DFT results

Ag1 In2 Na1 S4 (I-4) / PBEsol+D3 / energy of formation: -0.7 eV per atom
Al3 Sb1 Se2 (Immm), under 0.5 GPa pressure / HSE06 hybrid DFT (remark: without LO-TO splitting) / top optical phonon: 289 cm⁻¹
Ag2 Ga2 S1 Te3 (C2) / PET-OMAD-S+D3(BJ) (machine-learned potential) / volume: 26 Å³ per atom
Ba1 Pd1 Zn2 (R-3m) / DFT-LDA / energy of formation: -0.4 eV per atom
O6 Sb1 Te1 Tl1 (P312) / HSE06 hybrid DFT / lattice constant a: 5.248 Å / lattice constant c: 6.408 Å / density: 5.972 g/cm³ / mean distance to the nearest neighbour: 2.049 Å
nickel disilicide (NiSi2) (Fm-3m) / RPA@r2SCAN / energy of formation: -0.2 eV per atom [expt.: formation enthalpy -87 kJ/mol, or -0.3 eV/atom]
hafnium disulfide (HfS2) (Pca2_1) / MACE-MPA-0 (machine-learned potential) / lowest optical phonon at the zone centre (negative if imaginary): 53.16 cm⁻¹
Ta8Si3Ge (P422) / GGA-PBEsol / density of states within about 0.4 eV of the Fermi level: 0.596 states/eV per atom / shear modulus (Hill average): 111.0 GPa / Young's modulus (Hill average): 285.8 GPa / elastic constant C11: 342.7 GPa / elastic constant C12: 171.6 GPa / elastic constant C13: 166.9 GPa